| compound | case | theory | remark | net s spin on the atom (in its PAW sphere) [electrons] | net p spin on the atom (in its PAW sphere) [electrons] | net d spin on the atom (in its PAW sphere) [electrons] |
|---|---|---|---|---|---|---|
| amorphous InGaZnO4 of low density (5.24 g/cm³) | Zn atom (neighbours O at 1.89 and 1.95 Å; nearest metal Ga at 3.13 Å; 1.92 Å from the defect) with the most spin in its sphere at an O vacancy (charge +1; the missing O was bonded to 2 In and 1 Zn; nearest metals Zn at 1.9 Å, In at 2.3 Å, In at 2.5 Å, Ga at 3.1 Å and Ga at 3.8 Å) | DFT (r2SCAN) | a learned potential made the glass; this form is never the stable one in HSE06 | 0.122 | 0.065 | -0.005 |